Task: estimate the DFT (LDA) result for the (11-20) surface of MoNbN2 (space group P6_3/mmc, no. 194) (7.2 Å film).
Answer: work function Φ 3.9 eV

Q: What does rVV10 give for the (101) surface of Fe2ThGe2 (space group I4/mmm, no. 139) (11.3 Å film) (remark: doubtful)?
A: The work function Φ is 4.8 eV.

Q: What does r2SCAN+SOC give for the (110) surface of La2Mg (space group P4/mmm, no. 123) (5.3 Å film)?
A: The work function Φ is 3.1 eV.

Q: What does r2SCAN+rVV10+SOC give for the (100) surface of Sc2Y2CSb2 (space group I4/mmm, no. 139) (11.1 Å film)?
A: The work function Φ is 3.4 eV.

Task: estimate the SOGGA result for the (100) surface of Ta8Ti (space group I4/mmm, no. 139) (9.8 Å film).
Answer: work function Φ 3.8 eV

Q: What does DFT (r2SCAN) give for the (100) surface of Ni4Au2Sn7 (space group C2/m) (13.2 Å film)?
A: The work function Φ is 4.6 eV.

Q: What does DFT (LDA) give for the (111) surface of Sn2Sc6N (space group Fm-3m, no. 225) (5.1 Å film)?
A: The work function Φ is 4.0 eV.

Q: What does DFT-PBEsol give for the (100) surface of HgSn2S3 (space group I4/mmm, no. 139) (5.9 Å film)?
A: The work function Φ is 4.6 eV.

Task: estimate the DFT-PBEsol result for the (110) surface of TiZr2Hf2N5 (space group I4mm, no. 107) (4.5 Å film).
Answer: work function Φ 2.8 eV

Task: estimate the DFT-PBEsol result for the (100) surface of Ni8PtCo4 (space group C2/m, no. 12) (7.8 Å film).
Answer: work function Φ 4.5 eV

Q: What does PBEsol+SOC give for the (110) surface of GaAu2Mn (space group Fm-3m, no. 225) (4.5 Å film)?
A: The work function Φ is 4.7 eV.

Task: estimate the DFT-PBEsol result for a neutral vanadium-on-Mn antisite in a sheet of Mn3VTe8 (36-atom cell).
Answer: work function Φ 4.7 eV

Q: What does MS-PBEl give for the (010) surface of Al5Cu2CoRu (space group Imm2, no. 44) (18.5 Å film) (remark: doubtful)?
A: The work function Φ is 4.2 eV.

Q: What does optPBE-vdW give for the (001) surface of ZnIr6Ti5 (space group Immm, no. 71) (6.2 Å film)?
A: The work function Φ is 4.8 eV.

Q: What does DFT (r2SCAN) give for the (010) surface of MgIn3Sn2 (space group Cmmm) (21.4 Å film)?
A: The work function Φ is 4.2 eV.

Task: estimate the r2SCAN+D4 result for a neutral As-on-Si antisite (site 2 of 3) in a sheet of SiAs (36-atom cell).
Answer: work function Φ 4.0 eV